First-principles data

Within GW (G0W0@PBEsol), YGaN₂ (No. 115) (-2% biaxial strain parallel to (001)) is found to have a theoretical band gap of 1.38 eV. GeCoSi (No. 216) was studied in PET-OMat-S (machine-learned potential), where its shear modulus (Hill average) equals 53.80 GPa, its Young's modulus (Hill average) equals 143.8 GPa, its elastic constant C11 equals 209.1 GPa, its elastic constant C12 equals 115.4 GPa, its elastic constant C44 equals 58.97 GPa and its Poisson's ratio (Hill average) equals 0.337. Measurements on unstrained AlAs (F-43m) find a thermal conductivity of 0.91 W/(cm K). Measurements on unstrained AlAs (sphalerite, F-43m) find a thermal conductivity of 84 W/(m K) (300 K). zinc-blende aluminum arsenide (No. 216) (+1% biaxial strain parallel to (111)) was studied in PET-MAD-S 1.6+D3(BJ) (machine-learned potential), where its mean lattice thermal conductivity at 300 K equals 88.09 W/(m K), its lattice thermal conductivity across the c axis at 300 K equals 88.20 W/(m K), its lattice thermal conductivity along the c axis at 300 K equals 87.87 W/(m K) and its mean lattice thermal conductivity at 300 K with a single isotope of each element equals 88.09 W/(m K). Within DFT-r2SCAN, LiAg (No. 187) (in the LiPt lattice) is found to have a density of states within about 0.2 eV of the Fermi level of 0.291 states/eV per atom, a mean Fermi velocity of 10.51 10⁵ m/s, a Drude plasma energy (mean over directions) of 8.189 eV, a Drude plasma energy (in the basal plane) of 8.507 eV, a Drude plasma energy (along c) of 7.511 eV and a resistivity times mean free path, ρλ (mean over directions) of 8.361 10⁻¹⁶ Ω m². In experiments on LaScO3 (perovskite, Pnma) at ambient pressure, the density is 5.786 g/cm³ (from unit-cell volume). Within DFT-PBEsol, LaScO3 (P-6m2) (at 1.5 GPa) is found to have a lattice constant a of 5.910 Å, a lattice constant c of 2.985 Å, a density of 4.264 g/cm³, a mean distance to the nearest neighbour of 2.199 Å, a shortest distance from La to its first shell of neighbours of 2.386 Å and a longest distance from La to its first shell of neighbours of 2.386 Å. When unstrained BaF2 (Fm-3m) is measured, the density is 4.89 g/cm³ (printed as specific gravity). Within DFT-PBEsol, cubic barium fluoride (No. 225) (+2.4% [001] uniaxial strain) is found to have a density of 4.931 g/cm³, a mean distance to the nearest neighbour of 2.677 Å, a shortest distance from F to its first shell of neighbours of 2.677 Å, a longest distance from F to its first shell of neighbours of 2.677 Å and a mean transverse strain of -0.756 %. B1 magnesium sulfide (+2% biaxial strain parallel to (001)) was studied in HSE06@PBE, where its theoretical smallest direct gap equals 4.668 eV. Within DFT-PBEsol, ZnCdTe2 (P-4m2) is found to have a bulk modulus of 46 GPa.